Simulation summary

Q: What does r²SCAN+rVV10 give for ZrSe2 (I4/m) (remark: elastically unstable)?
A: The elastic constant (C11) is 37.5 GPa, the elastic constant (C12) is 44.3 GPa, the elastic constant (C13) is 22.7 GPa, the elastic constant (C33) is 99.1 GPa, the elastic constant (C44) is 24.6 GPa and the elastic constant (C66) is 5.7 GPa.